Simulation summary

LiSc$_{2}$Ir (Fm$\bar{3}$m) | isotropic Eliashberg theory in PBEsol | superconducting temperature by isotropic Eliashberg theory 0.0 K
Au$_{2}$TlSb (P$\bar{6}$m2) | isotropic Eliashberg theory in PBEsol | superconducting temperature by isotropic Eliashberg theory 0.7 K
YScS$_{2}$ (R$\bar{3}$m) | isotropic Eliashberg theory in r²SCAN | superconducting temperature by isotropic Eliashberg theory 5.9 K
Li$_{2}$HgAl (F$\bar{4}$3m) | isotropic Eliashberg theory in PBEsol | superconducting temperature by isotropic Eliashberg theory 0.0 K
Th$_{2}$PoTe (Fm$\bar{3}$m) | isotropic Eliashberg theory in PBEsol | superconducting temperature by isotropic Eliashberg theory 0.0 K
yttrium monotelluride (YTe) (P4/nmm) | isotropic Eliashberg theory in PBEsol | superconducting temperature by isotropic Eliashberg theory 0.4 K; vs experiment: YTe (Fm-3m): superconducting temperature 1.02 K
Li5Sr (P6/mmm) | isotropic Eliashberg theory in PBEsol | superconducting temperature by isotropic Eliashberg theory 0.0 K
LuSbTe (P4/nmm) | isotropic Eliashberg theory in PBEsol | superconducting temperature by isotropic Eliashberg theory 0.0 K
Ca$_{2}$ZnSi$_{3}$ (Imm2) | isotropic Eliashberg theory in PBEsol | superconducting temperature by isotropic Eliashberg theory 0.5 K
Ca$_{2}$CuH$_{6}$ (I4/mmm) | isotropic Eliashberg theory in r²SCAN | superconducting temperature by isotropic Eliashberg theory 13.2 K
LaRh$_{4}$Al$_{6}$ (P$\bar{6}$m2) | isotropic Eliashberg theory in PBEsol | superconducting temperature by isotropic Eliashberg theory 0.3 K
Ba3Sr (Pm-3m) | isotropic Eliashberg theory in PBEsol | superconducting temperature by isotropic Eliashberg theory 0.3 K
TiAs (Fm-3m) | isotropic Eliashberg theory in PBEsol | superconducting temperature by isotropic Eliashberg theory 5.3 K
SrIrPb$_{3}$ (I4mm) | isotropic Eliashberg theory in PBEsol | superconducting temperature by isotropic Eliashberg theory 0.2 K
auricupride (Cu$_{3}$Au) | isotropic Eliashberg theory in PBEsol | superconducting temperature by isotropic Eliashberg theory 0.0 K
copper monoselenide (CuSe) (F$\bar{4}$3m) | isotropic Eliashberg theory in PBEsol | superconducting temperature by isotropic Eliashberg theory 1.5 K